1. Hf2AlN MAX phase: HSE06 (remark: without scattering by electrons; metallic, and in good metals electrons carry most of the heat; the lattice part leaves out scattering by electrons, so may be too high) Wiedemann–Franz estimate of the electron thermal conductivity in r2SCAN at 300 K 40.00 W/m·K, κph(300 K) along a from HSE06 Boltzmann transport calculations 32.91 W/m·K, lattice thermal conductivity along the b axis at 300 K from the Boltzmann transport equation with HSE06 32.91 W/m·K, κL along c at 300 K (HSE06, phonon BTE) 16.64 W/m·K, average isotopically pure lattice thermal conductivity at 300 K (BTE, HSE06) 28.84 W/m·K, lattice thermal conductivity along the most conductive direction at 300 K from the Boltzmann transport equation with HSE06 32.91 W/m·K
2. YCoO3 [Pnma]: r2SCAN, harmonic min. optical phonon freq. at Γ (DFT-r2SCAN, neg. if imag.) 122 cm⁻¹, max. phonon frequency at q = 0 (r2SCAN, without NAC) 652 cm⁻¹, minimum r2SCAN phonon frequency at cell-doubling zone-boundary points (negative if imaginary) 84 cm⁻¹, most negative vibrational frequency with the r2SCAN meta-GGA (0 if all frequencies are real) 0 cm⁻¹, phonon cutoff frequency from r2SCAN 658 cm⁻¹, mean vibrational frequency from the r²SCAN functional 378 cm⁻¹
3. 2H-LiNbS2: HSE06 net spin moment 0.00 μB/atom
4. Bi4As2Se3 [P-3m1]: HSE06 calculated band gap Eg 0.79 eV
5. LaFeGe3 [I4mm, No. 107], (001) surface: r2SCAN surface energy 1.11 J/m²
6. BeB2C2 [Pmmn, No. 59]: r2SCAN aa component of the lattice thermal conductivity tensor at 300 K (BTE with r2SCAN force constants) 164.16 W/m·K, BTE-calculated b-direction phonon thermal conductivity κph at 300 K in r2SCAN 42.71 W/m·K, lattice thermal conductivity along the c axis at 300 K (BTE, r2SCAN) 159.64 W/m·K, κ-weighted median phonon MFP (r2SCAN, BTE, 300 K) 175.3 nm, isotope-pure κph at T = 300 K, averaged over directions (BTE, r2SCAN) 130.45 W/m·K, relative weight of four-phonon processes in the scattering of heat-conducting phonons at 300 K (r2SCAN Boltzmann transport) 3.6 %
7. ScPd [Pm-3m], (110) surface: r2SCAN WF 3.61 eV
8. Fe13Ge2 [P-1]: Meep, on r2SCAN+rVV10 wire grid polarizer contrast ratio at 365 nm 30.8 dB, wire-grid transmission for the passed polarisation at 365 nm 66 %
9. La2UTc2 [C2/c, No. 15], (021) surface: r2SCAN+rVV10 surface energy 1.21 J/m²
10. Hf3TaAl2C2 [P3m1, No. 156]: r2SCAN, with independent particles extinction coefficient κ of the film at a wavelength of 365 nm 2.38, thin-film refractive index (n) at λ = 365 nm 2.83
11. CsCl-type yttrium antimonide [Pm-3m, No. 221]: r2SCAN middle principal plasma frequency normalised by the highest 1, solar absorptance of a flat surface 50 %, T_vis (daylight, 10 nm thick film) 35 %, localized surface plasmon resonance quality factor −ε1/ε2 at 633 nm 0.00, 633 nm reflectivity 35 %, reflectance contrast between polarisations at 633 nm 0 points
12. LaSiO [P4/nmm]: r2SCAN volume per atom 20.7 A^3/atom
13. Na2Ni3O6 [C2/m], temperature: 300: r2SCAN+U relative weight of four-phonon processes in the scattering of heat-conducting phonons at 300 K (r2SCAN+U Boltzmann transport) 8.2 %, Λ50 (r2SCAN+U phonon BTE, 300 K) 24.2 nm
14. Ti2Ta3Mo4 [P-3m1, No. 164]: the Boltzmann equation for a metal (r2SCAN, scaled by Ziman's formula, with PBEsol's spin-orbit correction) ρph(77 K) from Ziman's formula (r2SCAN, with any SOC correction) 4.64 μΩ cm
15. 24R-SiC [R3m]: r2SCAN+rVV10 bulk elastic modulus 230 GPa [experimental value: SiC (phase not stated): bulk modulus 213.1 GPa (ceramic, hot-pressed, sample density 3.177 g/cm3, ultrasonic)]
16. ReRu [P-6m2]: r2SCAN net spin moment 0.00 μB/atom
17. La3Ni2Si3 [Cmcm]: r2SCAN crystal density 5.86 g/cm3, decomposition energy (negative if stable) 33 meV/atom, cohesive energy (E_coh) 5.13 eV per atom, N(EF) 0.53 per eV per atom
18. ilmenite zinc metastannate: r2SCAN relative Sn-s weight at the conduction band edge 31.4 %
19. Ga4AsP3 [P-43m, No. 215]: Boltzmann equation in r2SCAN r2SCAN BTE coherent share of κ_lat at 300 K 0.39 %, lattice thermal conductivity anisotropy ratio κ_max/κ_min at 300 K (BTE, r2SCAN) 1.00, smallest eigenvalue of the κL tensor at 300 K (r2SCAN-BTE) 50.47 W/m·K, mean relative spectral width of the phonon modes at 300 K from Boltzmann transport theory at the r²SCAN level 0.50 %, lattice thermal conductivity (κxx + κyy + κzz)/3 at 300 K in r2SCAN 50.5 W/m·K
20. Ni2ScO4 [I41/a, No. 88], (110) surface: r2SCAN (remark: may be polar) surface energy 1.80 J/m²
21. K2MnSe2 [Ibam, No. 72]: Boltzmann equation in r2SCAN r2SCAN BTE coherent share of κ_lat at 300 K 10.00 %, mean phonon Γ/ω (r2SCAN, 300 K) 3.2 %
22. KZn4P3 [R-3m], (10-17) surface: r2SCAN+rVV10 surface energy 0.66 J/m²
23. MgHf3N4 [Pm-3m]: r2SCAN, intrinsic part, bands filled at 300 K σSH (r2SCAN, spin ∥ spin current) 0 ħ/e S/cm, spin Hall conductivity σSH from the r2SCAN meta-GGA -78 ħ/e S/cm
24. indium tellurate (In2TeO6) [P321, No. 150]: r2SCAN volume per atom 12.4 A^3/atom
25. CaAs2P [P-1]: r2SCAN+rVV10 net spin moment 0.00 μB/atom
26. Ag3Al5 [Cm, No. 8]: phonons alone in r2SCAN, at 300 K electronic mean free path ℓ at T = 300 K calculated with r²SCAN 21.1 nm
27. Bi2SeS2 [R3m, No. 160], wavelength: 940, thickness: 800, diameter: 10, bias: 2.8, gap: HSE06, bands: hse06: HSE06, with r2SCAN's spin-orbit correction calculated photodiode Eg 0.45 eV
28. K3Tl(TeO3)2 [P-3, No. 147]: Boltzmann equation in r2SCAN mean relative spectral width of the phonon modes at 300 K from Boltzmann transport theory at the r²SCAN level 19.00 %
29. ZnCoSi2O6 [C2/c, No. 15]: r2SCAN+U bulk elastic modulus 103 GPa
30. Ti2WO6 [P-31m, No. 162]: r2SCAN+U net spin moment 0.22 μB/atom
31. Zn3WN4 [Pmn21], (010) surface: r2SCAN ionization energy 5.57 eV
32. Sb4Te2S [R-3m, No. 166]: r2SCAN+rVV10 bulk elastic modulus 31 GPa